Calculated properties

At the r2SCAN meta-GGA level, an O atom (bonded to 1 In and 2 Ga; to 1 In, 2 Ga and 1 Zn without the defect; 2.92 Å from the defect) at interstitial H (charge -1; as H on metal; nearest metals Zn at 1.6 Å, Ga at 2.4 Å, Ga at 2.6 Å, Zn at 3.3 Å and Zn at 3.4 Å) in a-InGaZnO4 (cooling rate 270 K/ps) (remark: such values missed their lab check; a learned potential made the glass; usually not the lowest form at this charge; includes a lasting rearrangement of the glass) shows a nuclear quadrupole coupling constant C_Q of ¹⁷O of 5.71 MHz and an EFG tensor asymmetry of 0.34.